Computed values

[rev-vdW-DF2] PdNb2S4Se2 (space group C2/m): formation energy = -0.94 eV per atom